First-principles data

crystal & space group & case & method & remark & result \\
\hline
Ni3IrGe2Si2 & Pm & biaxial ε_∥ = +3%, (001) plane & DFT (PBE) & - & a-axis length 5.507 angstrom; b-axis length 3.543 angstrom; lattice constant c 5.735 angstrom; theoretical density 8.456 g/cc; mean NN distance 2.363 angstrom; distance from silicon to the closest atom in its first coordination shell 2.313 angstrom \\
InZnCuSb2 & Pmmm & - & DFT (PBE) & doubtful & b-axis length 3.947 angstrom; lattice constant c 9.551 angstrom; mean distance between the indium site and the 4 closest atoms 3.122 angstrom \\
TiSnS4 & Imma & -3% biaxial strain in the (001) plane & DFT (PBEsol) & - & volume 21 Å^3/atom \\
Fe4MnTa & P-6m2 & - & SevenNet-l3i5 (machine-learned potential) & without LO-TO splitting & ω_max(Γ) 386 cm-1 \\
nickel trialuminide & I4/mmm & - & EAM (force field) & - & volume 15 Å^3/atom \\
PbGeSSe & Pmc21 & ε_biax = -1.5% in the (010) plane, all other strains zero & HSE06@PBE & - & calculated min. direct gap 1.356 eV \\
CsYMoWO8 & P3m1 & - & DFT (PBE) & - & electron effective mass m* 1.54 m₀ \\
Al5CuPt2IrCo & Pm & - & revTPSS & - & magnetic moment 0.1 Bohr magnetons per atom \\